DFT results

According to PBE+D3, In₃GaAl₂N₆ (Cm) (+2% biaxial strain parallel to (100)) has a calculated bandgap of 0.8 eV.